Calculated properties

transition-state theory on rev-vdW-DF2//r2SCAN+rVV10 predicts that trimethylgallium adsorbed on a full inhibitor layer of (dimethylamino)trimethylsilane (bound by SiMe3(NMe2) → SiC5H14N* + ½ H2; 2.0 per nm²), less one molecule per cell, on clean Mo(110) (in-plane cell area 1.54 nm²) (remark: not checked against measurements; with estimated vibrations) has an Arrhenius activation energy E$_{a}$,des for desorption of the intact molecule, T = 250 °C of 1.66 eV, a log10 of the rate constant for non-dissociative desorption in s⁻¹ at 150 °C of -1.4, a log10 of the rate constant for non-dissociative desorption in s⁻¹ at 250 °C of 2.4 and a log10 of the rate constant for non-dissociative desorption in s⁻¹ at 350 °C of 5.0.

transition-state theory on ωB97M-V//r2SCAN+rVV10 gives bis(cyclopentadienyl)dihydridomolybdenum adsorbed on a full inhibitor layer of (dimethylamino)trimethylsilane (bound by SiMe3(NMe2) + H* → SiC3H9* + C2H7N; 2.8 per nm²) on amorphous SiO2 with 4.1 OH per nm² (1.45 nm² cell) (remark: not checked against measurements; one patch of a glass that a learned potential made; the slab has a lower form; with estimated vibrations) an Arrhenius activation energy E$_{a}$,des for desorption of the intact molecule, T = 250 °C of 0.60 eV, a log10 of the rate constant for non-dissociative desorption in s⁻¹ at 150 °C of 9.8, a log10 of the rate constant for non-dissociative desorption in s⁻¹ at 250 °C of 11.2 and a log10 of the rate constant for non-dissociative desorption in s⁻¹ at 350 °C of 12.1.

transition-state theory on r2SCAN+rVV10 predicts that (ethylcyclopentadienyl)(pyrrolyl)ruthenium adsorbed on a full inhibitor layer of acetylacetone (enol) (bound by Hacac → C5H7O2* + ½ H2; 2.5 per nm²), less one molecule per cell, on bare Ru(0001) (1.57 nm² cell) (remark: not checked against measurements; with estimated vibrations) has an Arrhenius activation energy E$_{a}$,des for desorption of the intact molecule, T = 250 °C of 1.43 eV, a log10 of the pre-exponential for desorption of the adsorbed molecule without reaction, in s⁻¹, at 250 °C of 18.1, a log10 of the rate constant for non-dissociative desorption in s⁻¹ at 150 °C of 1.1, a log10 of the rate constant for non-dissociative desorption in s⁻¹ at 250 °C of 4.3 and a log10 of the rate constant for non-dissociative desorption in s⁻¹ at 350 °C of 6.5.

transition-state theory on r2SCAN+rVV10 predicts that bis(cyclopentadienyl)dihydridomolybdenum adsorbed on a full inhibitor layer of acetylacetone (enol) (bound by Hacac + OH* → C5H7O2* + H2O; 3.6 per nm²) on a-Al$_{2}$O$_{3}$ (7.2 OH/nm²) (in-plane cell area 1.11 nm²) (remark: not checked against measurements; one patch of a glass that a learned potential made; the slab has a lower form; with estimated vibrations) has an Arrhenius activation energy E$_{a}$,des for desorption of the intact molecule, T = 250 °C of 0.53 eV, a log10 of the pre-exponential for desorption of the adsorbed molecule without reaction, in s⁻¹, at 250 °C of 17.0, a log10 of the rate constant for non-dissociative desorption in s⁻¹ at 150 °C of 10.7, a log10 of the rate constant for non-dissociative desorption in s⁻¹ at 250 °C of 11.9 and a log10 of the rate constant for non-dissociative desorption in s⁻¹ at 350 °C of 12.7.

transition-state theory on optB88-vdW//r2SCAN+rVV10 gives bis(cyclopentadienyl)dimethylhafnium adsorbed on a full inhibitor layer of acetic acid (bound by AcOH + NH2* → C2H3O2* + NH3; 4.3 per nm²) on amorphous Si$_{3}$N$_{4}$ surface with 4.3 NH$_{2}$ nm⁻² and 4.3 NH nm⁻² (in-plane cell area 1.16 nm²) (remark: not checked against measurements; one patch of a glass that a learned potential made; the slab has a lower form; with estimated vibrations) an Arrhenius activation energy E$_{a}$,des for desorption of the intact molecule, T = 250 °C of 0.96 eV, a log10 of the rate constant for non-dissociative desorption in s⁻¹ at 150 °C of 6.3, a log10 of the rate constant for non-dissociative desorption in s⁻¹ at 250 °C of 8.5 and a log10 of the rate constant for non-dissociative desorption in s⁻¹ at 350 °C of 10.0.

transition-state theory on r2SCAN+rVV10 predicts that MoCl5 adsorbed on a full inhibitor layer of butyltrihydroxysilane (bound by Si(nBu)(OH)3 → SiC4H11O3* + ½ H2; 5.6 per nm²), less one molecule per cell, on TiN (100), bare (in-plane cell area 1.78 nm²) (remark: not checked against measurements; the adsorbed precursor is ionized, so this holds only at about one per cell; with estimated vibrations) has an Arrhenius activation energy E$_{a}$,des for desorption of the intact molecule, T = 400 °C of 1.43 eV, a log10 of the pre-exponential for desorption of the adsorbed molecule without reaction, in s⁻¹, at 400 °C of 16.8, a log10 of the rate constant for non-dissociative desorption in s⁻¹ at 250 °C of 3.1, a log10 of the rate constant for non-dissociative desorption in s⁻¹ at 400 °C of 6.2 and a log10 of the rate constant for non-dissociative desorption in s⁻¹ at 550 °C of 8.1.

transition-state theory on optB88-vdW//r2SCAN+rVV10 predicts that tetrakis(ethylmethylamido)hafnium adsorbed on a full inhibitor layer of ethanol (bound by EtOH → C2H5O* + ½ H2; 4.7 per nm²), less one molecule per cell, on clean Cu(111) (in-plane cell area 1.48 nm²) (remark: not checked against measurements; with estimated vibrations) has an Arrhenius activation energy E$_{a}$,des for desorption of the intact molecule, T = 250 °C of 1.12 eV, a log10 of the rate constant for non-dissociative desorption in s⁻¹ at 150 °C of 7.1, a log10 of the rate constant for non-dissociative desorption in s⁻¹ at 250 °C of 9.7 and a log10 of the rate constant for non-dissociative desorption in s⁻¹ at 350 °C of 11.4.

transition-state theory on HSE06-D3(BJ)//r2SCAN+rVV10 gives MoCl5 adsorbed on a full inhibitor layer of butanethiol (bound by BuSH + OH* → C4H9S* + H2O; 4.1 per nm²), less one molecule per cell, on amorphous MoO$_{3}$ slab with a surface OH density of 4.1 per nm², modeling the native oxide on molybdenum (in-plane cell area 1.46 nm²) (remark: not checked against measurements; one patch of a glass that a learned potential made; with estimated vibrations) an Arrhenius activation energy E$_{a}$,des for desorption of the intact molecule, T = 400 °C of 1.04 eV, a log10 of the rate constant for non-dissociative desorption in s⁻¹ at 250 °C of 7.8, a log10 of the rate constant for non-dissociative desorption in s⁻¹ at 400 °C of 10.0 and a log10 of the rate constant for non-dissociative desorption in s⁻¹ at 550 °C of 11.4.

transition-state theory on optB88-vdW//r2SCAN+rVV10 predicts that bis(ethylcyclopentadienyl)ruthenium adsorbed on a full inhibitor layer of trimethoxy(propyl)silane (bound by Si(nPr)(OMe)3 + H* → SiC5H13O2* + CH4O; 2.3 per nm²) on hydroxylated ($\bar{1}$11) surface of monoclinic ZrO$_{2}$, with 4.5 bridging OH groups per nm² (in-plane cell area 1.33 nm²) (remark: not checked against measurements; with estimated vibrations) has an Arrhenius activation energy E$_{a}$,des for desorption of the intact molecule, T = 250 °C of 0.70 eV, a log10 of the rate constant for non-dissociative desorption in s⁻¹ at 150 °C of 9.8, a log10 of the rate constant for non-dissociative desorption in s⁻¹ at 250 °C of 11.5 and a log10 of the rate constant for non-dissociative desorption in s⁻¹ at 350 °C of 12.5.

transition-state theory on optB88-vdW//r2SCAN+rVV10 predicts that tricarbonyl(trimethylenemethane)ruthenium adsorbed on amorphous WO$_{3}$, OH coverage 4.1 nm⁻² (native WOx model) (in-plane cell area 1.46 nm²) (remark: not checked against measurements; one patch of a glass that a learned potential made) has an Arrhenius activation energy E$_{a}$,des for desorption of the intact molecule, T = 250 °C of 0.73 eV, a log10 of the rate constant for non-dissociative desorption in s⁻¹ at 150 °C of 8.4, a log10 of the rate constant for non-dissociative desorption in s⁻¹ at 250 °C of 10.1, a log10 of the rate constant for non-dissociative desorption in s⁻¹ at 350 °C of 11.2 and a log10 of the rate constant for non-dissociative desorption in s⁻¹ at 450 °C of 12.0.

transition-state theory on r2SCAN+rVV10 gives WOCl4 adsorbed on bare W(110) (1.13 nm² cell) (remark: the adsorbed molecule has a nearly broken bond) an Arrhenius activation energy E$_{a}$,des for desorption of the intact molecule, T = 250 °C of 5.18 eV, a log10 of the pre-exponential for desorption of the adsorbed molecule without reaction, in s⁻¹, at 250 °C of 18.2, a log10 of the rate constant for non-dissociative desorption in s⁻¹ at 150 °C of -43.6, a log10 of the rate constant for non-dissociative desorption in s⁻¹ at 250 °C of -31.8, a log10 of the rate constant for non-dissociative desorption in s⁻¹ at 350 °C of -23.8 and a log10 of the rate constant for non-dissociative desorption in s⁻¹ at 450 °C of -18.0.

transition-state theory on rev-vdW-DF2//r2SCAN+rVV10 gives pivalic acid adsorbed on amorphous HfO2 with 6.7 OH per nm² (1.19 nm² cell) (remark: not checked against measurements; one patch of a glass that a learned potential made) an Arrhenius activation energy E$_{a}$,des for desorption of the intact molecule, T = 250 °C of 1.28 eV, a log10 of the rate constant for non-dissociative desorption in s⁻¹ at 150 °C of 2.9, a log10 of the rate constant for non-dissociative desorption in s⁻¹ at 250 °C of 5.8, a log10 of the rate constant for non-dissociative desorption in s⁻¹ at 350 °C of 7.8 and a log10 of the rate constant for non-dissociative desorption in s⁻¹ at 450 °C of 9.2.

transition-state theory on optB88-vdW//r2SCAN+rVV10 predicts that Hf(NO3)4 adsorbed on a-Ta$_{2}$O$_{5}$ (4.7 OH/nm²) (in-plane cell area 1.27 nm²) (remark: not checked against measurements; one patch of a glass that a learned potential made; the slab has a lower form) has an Arrhenius activation energy E$_{a}$,des for desorption of the intact molecule, T = 250 °C of 2.31 eV, a log10 of the rate constant for non-dissociative desorption in s⁻¹ at 150 °C of -7.1, a log10 of the rate constant for non-dissociative desorption in s⁻¹ at 250 °C of -1.8, a log10 of the rate constant for non-dissociative desorption in s⁻¹ at 350 °C of 1.7 and a log10 of the rate constant for non-dissociative desorption in s⁻¹ at 450 °C of 4.3.

transition-state theory on optB88-vdW//r2SCAN+rVV10 gives dicarbonyl(methylcyclopentadienyl)(nitrosyl)molybdenum adsorbed on clean C54-TiSi$_{2}$(001) surface (in-plane cell area 1.57 nm²) (remark: not checked against measurements; the adsorbed molecule has a nearly broken bond; the slab has a lower form) an Arrhenius activation energy E$_{a}$,des for desorption of the intact molecule, T = 250 °C of 4.20 eV, a log10 of the rate constant for non-dissociative desorption in s⁻¹ at 150 °C of -27.9, a log10 of the rate constant for non-dissociative desorption in s⁻¹ at 250 °C of -18.3, a log10 of the rate constant for non-dissociative desorption in s⁻¹ at 350 °C of -11.8 and a log10 of the rate constant for non-dissociative desorption in s⁻¹ at 450 °C of -7.2.